Computed values

* MgLa2SiO6 (R-3, rhombohedral), (0001) plane strained biaxially by -3.6%: DFT-HSE06 strain perpendicular to the (0001) plane 2.207 %
* Hg3Zn5S5Se3 (P3m1, trigonal), (0001) plane strained biaxially by -0.5%: DFT-r2SCAN strain perpendicular to the (0001) plane 0.355 %
* SnPbMg2Se2Te2 (P3m1, trigonal), (0001) plane strained biaxially by -3%: DFT-HSE06 strain perpendicular to the (0001) plane 1.811 %
* Al6N5As (R3, rhombohedral), (0001) plane strained biaxially by -1%: DFT-HSE06 strain perpendicular to the (0001) plane 0.532 %
* La2GeCl2 (R-3m), +0.8% biaxial strain in the (0001) plane: HSE06+D3 strain perpendicular to the (0001) plane -0.588 %
* Na2InBiI6 (R3), +1% biaxial strain in the (0001) plane: DFT-HSE06 strain perpendicular to the (0001) plane -1.091 %
* NaLiGeTeO6 (R3), +2% biaxial strain in the (0001) plane: DFT-HSE06 strain perpendicular to the (0001) plane -0.913 %
* Sn4Si3Ge (P3m1, trigonal), (0001) plane strained biaxially by -1.5%: DFT-HSE06 strain perpendicular to the (0001) plane 0.583 %
* TiWS2Se2 (P-3m1), +1% biaxial strain in the (0001) plane: r2SCAN+D3(BJ) strain perpendicular to the (0001) plane -0.335 %
* Hf3Zr3CoBi2 (P-62m, hexagonal), (0001) plane strained biaxially by -1%: DFT-r2SCAN strain perpendicular to the (0001) plane 0.996 %
* 6R-TaSe2 (R3m), +1% biaxial strain in the (0001) plane: r2SCAN+D3(BJ) strain perpendicular to the (0001) plane -0.406 %
* Cd2Al2Se3Te2 (P-3m1, trigonal), (0001) plane strained biaxially by +1.5%: HSE06+D3 strain perpendicular to the (0001) plane -1.039 %
* MgCd3SSe3 (P3m1, trigonal), (0001) plane strained biaxially by -1.5%: DFT-HSE06 strain perpendicular to the (0001) plane 1.316 %
* Hf2TaSe6 (R-3, rhombohedral), (0001) plane strained biaxially by -1.6%: r2SCAN+D3(BJ) strain perpendicular to the (0001) plane 0.676 %
* Ga3Se2S (P3m1, trigonal), (0001) plane strained biaxially by -1.5%: HSE06+D3 strain perpendicular to the (0001) plane 0.776 %
* LaB4C4 (P-6m2, hexagonal), (0001) plane strained biaxially by -1.2%: DFT-r2SCAN strain perpendicular to the (0001) plane 0.244 %
* PbS (P63mc, hexagonal), (0001) plane strained biaxially by -1%: r2SCAN+rVV10 strain perpendicular to the (0001) plane 1.673 %
* Sn9Si7 (P3m1, trigonal), (0001) plane strained biaxially by +1.5%: DFT-r2SCAN strain perpendicular to the (0001) plane -0.644 %
* In2GaAlP4 (R3m, rhombohedral), (0001) plane strained biaxially by -1.6%: DFT-r2SCAN strain perpendicular to the (0001) plane 0.859 %
* AgCO3 (R-3c), +3% biaxial strain in the (0001) plane: DFT-r2SCAN strain perpendicular to the (0001) plane -4.535 %
* Al5B2P2As5 (R3m, rhombohedral), (0001) plane strained biaxially by +3%: DFT-r2SCAN strain perpendicular to the (0001) plane -1.262 %
* TiMnTe4 (P-3m1, trigonal), (0001) plane strained biaxially by +1.5%: rev-vdW-DF2 strain perpendicular to the (0001) plane -1.574 %
* HfTi4S10 (P-3m1, trigonal), (0001) plane strained biaxially by +1.5%: r2SCAN+D3(BJ) strain perpendicular to the (0001) plane -0.678 %
* YPd4Cu2Si (R-3m, rhombohedral), (0001) plane strained biaxially by -1.5%: DFT-r2SCAN strain perpendicular to the (0001) plane 2.067 %
* Fe6GaGe (P-6m2), -3% biaxial strain in the (0001) plane: DFT-r2SCAN strain perpendicular to the (0001) plane 1.542 %
* Sn3Ge2Si (P3m1, trigonal), (0001) plane strained biaxially by +1.5%: DFT-r2SCAN strain perpendicular to the (0001) plane -0.759 %
* SrMgAg2In2 (P-3m1, trigonal), (0001) plane strained biaxially by -0.5%: DFT-r2SCAN strain perpendicular to the (0001) plane 0.315 %
* Ba2PbTe3 (P-3m1, trigonal), (0001) plane strained biaxially by -2%: DFT-HSE06 strain perpendicular to the (0001) plane 2.013 %
* BaGdS2 (R-3m, rhombohedral), (0001) plane strained biaxially by -2.4%: DFT-PBEsol strain perpendicular to the (0001) plane 2.153 %
* VMnCo4Ga2 (R-3m, rhombohedral), (0001) plane strained biaxially by -1.5%: DFT-r2SCAN strain perpendicular to the (0001) plane 0.902 %
* Ga5AlAs4Sb2 (P3m1, trigonal), (0001) plane strained biaxially by +1.2%: DFT-r2SCAN strain perpendicular to the (0001) plane -0.425 %
* MnCo3 (P63/mmc, hexagonal), (0001) plane strained biaxially by -2%: DFT-PBEsol strain perpendicular to the (0001) plane 1.148 %